Simulation summary

compound & space group & method & result \\
\hline
CaMgCu & #63 & r2SCAN meta-GGA & ε$_2$^inter(3 eV) 3.9; ε$_2$^inter(5 eV) 2.6 \\
Pr$_2$Zn$_5$Sn & #63 & r2SCAN meta-GGA & ε$_2$^inter(0.5 eV) 62; ε$_2$^inter(0.75 eV) 42; ε$_2$^inter(1 eV) 33; ε$_2$^inter(1.25 eV) 29; ε$_2$^inter(1.5 eV) 26; ε$_2$^inter(2 eV) 17 \\